Computed values

Cu2GeS2Se in Imm2 by PET-MAD-S 1.6 (machine-learned potential) -> bulk modulus B 71 GPa
SrZrAg2Zn2 in P-3m1, trigonal by r²SCAN -> theoretical density 6.604 g/cm^3, average nearest-neighbor distance 2.822 angstrom, a-axis lattice constant 4.553 angstrom, c-axis length 7.360 angstrom, mean distance between the silver site and the 7 closest atoms 2.806 angstrom
Hf2AlO in P63/mmc, hexagonal, lattice parameters set to Ti2AlO values by GGA-PBEsol -> mean density of states in a window of roughly ±0.2 eV centred on EF 0.432 states/eV per atom
NiAl in Pmmn, orthorhombic by r²SCAN -> mean density of states in a window of roughly ±0.2 eV centred on EF 0.556 states/eV per atom, average Fermi velocity 4.626 10⁵ m/s